DFT results

formula, space group, system, functional, atomic volume [Å^3/atom]
zincblende BeTe, -, -, PBEsol+D3(BJ)+SOC, 21
Mg2PbSiSb4, I-4, -0.8% biaxial strain in the (001) plane, PET-MAD-S 1.6+D3(BJ) (machine-learned potential), 32
Ba2CuO4Zn, "P4/mmm, no. 123", -, DFT-HSE06, 18
DyMn2O6, "P-31m, no. 162", -, DFT-r2SCAN, 11
F6MoZn, "R-3, no. 148", -, BEEF-vdW, 14
GaAl2NAs2, Cm, -, DFT-HSE06, 19
AuCuGe2Sr, "I-4m2, no. 119", +0.75% biaxial strain in the (001) plane, DFT-PBEsol, 20
CaYPt4In2, P-6m2, -, N12, 20
InV2, "I4/mmm, no. 139", -1.5% uniaxial strain along [001], optB88-vdW, 16
C3Ge2Si, "Imm2, no. 44", -, DFT-PBEsol, 12
Cr3Ge, "Pm-3n, no. 223", -, DFT-PBEsol, 12
MgSe5Sn4, "C2/m, no. 12", -, DFT-PBEsol, 25